Simulation summary

Task: estimate the rMS-RPBEl result for Mg$_{3}$Y$_{2}$Sc [P4/mmm].
Answer: density of states within about 0.2 eV of the Fermi level 1.155 states/eV per atom

Task: estimate the TM result for Zr$_{3}$PtRh$_{2}$Zn$_{3}$ [P-62m].
Answer: density of states within about 0.2 eV of the Fermi level 0.715 states/eV per atom

Task: estimate the MS1 result for ScTiAl4 [F-43m] (on the lattice of ScHfAl4).
Answer: density of states within about 0.2 eV of the Fermi level 0.483 states/eV per atom

Q: What does HSE06 hybrid DFT give for SrCdIn$_{2}$Ge [I4mm]?
A: The density of states within about 0.2 eV of the Fermi level is 0.229 states/eV per atom.

Task: estimate the WC result for CuHf$_{2}$As$_{3}$ [P-4m2].
Answer: density of states within about 0.2 eV of the Fermi level 0.381 states/eV per atom

Task: estimate the SOGGA11 result for VN$_{2}$S$_{6}$ [R3] ((0001) in-plane biaxial strain of +1.5%).
Answer: density of states within about 0.2 eV of the Fermi level 0.379 states/eV per atom

Q: What does WC give for BaPdO$_{3}$ [Pm-3m]?
A: The density of states within about 0.2 eV of the Fermi level is 1.135 states/eV per atom and the energy relative to the P63mc structure is 138.0 meV/atom.

Q: What does optB86b-vdW give for TaAu$_{5}$ [C2/m]?
A: The density of states within about 0.2 eV of the Fermi level is 0.398 states/eV per atom.

Task: estimate the HSEsol result for Mg2YSi2 [P4/mmm] (+0.8% biaxial strain in the (001) plane).
Answer: density of states within about 0.2 eV of the Fermi level 0.256 states/eV per atom, energy relative to the unstrained cell 1.373 meV/atom and mean in-plane stress, positive in tension 1.421 GPa

Task: estimate the DFT (PBEsol) result for Hf$_{4}$NiAl [I422].
Answer: density of states within about 0.2 eV of the Fermi level 1.131 states/eV per atom, shear modulus (Hill average) 23.65 GPa, Young's modulus (Hill average) 66.83 GPa, elastic constant C11 173.6 GPa, elastic constant C12 106.3 GPa and elastic constant C13 106.8 GPa

Task: estimate the TM result for MgMoCl$_{6}$ [R-3].
Answer: density of states within about 0.2 eV of the Fermi level 0.386 states/eV per atom, spin polarisation near the Fermi level 100 % and largest spin moment on one atom 1.672 μB

Task: estimate the rev-vdW-DF2 result for LaNiBi$_{2}$ [P4/nmm].
Answer: density of states within about 0.2 eV of the Fermi level 0.716 states/eV per atom